- Mo(CH3NCH2)(N(CH3)2) adsorbed on Si-terminated tetragonal MoSi2(112): rev-vdW-DF2 nearest-neighbour Mo_ads–Si_surf distance 2.49 Å, shortest bond between an Mo atom of the adsorbate and an Mo atom of the surface 3.14 Å, nearest-neighbour N_ads–Si_surf distance 1.83 Å, Mo–C bond length in the adsorbate 2.21 Å, max. Mo-N bond length (adsorbate) 2.34 Å, max. C-N bond length (adsorbate) 1.48 Å